Crystal  Case  Theory  Remark  Total electron-impact ionization cross section at 500 eV [Å²]  Total electron-impact ionization cross section at 1000 eV [Å²]
gaseous AsF5  name: arsenic pentafluoride  binary-encounter-Bethe (BEB) theory on G0W0 levels//ωB97X-D3(BJ)  not checked against measurements  5.13  3.29
gaseous BeF2  name: beryllium difluoride  binary-encounter-Bethe (BEB) theory on G0W0 levels//ωB97X-D3(BJ)  not checked against measurements  2.30  1.47